Computed values

DFT-PBEsol run on CaHgO2 in P63/mmc, (11-20) surface, 3.6 Å film finished: computed E_gap = 2.93 eV
DFT-HSE06 run on Cu2 Zn1 Zr2 in No. 127, Hg atom occupying a Zn lattice site (Hg_Zn), 1 in 6 finished: average DOS within approximately ±0.4 eV of the Fermi level = 0.636 states/eV per atom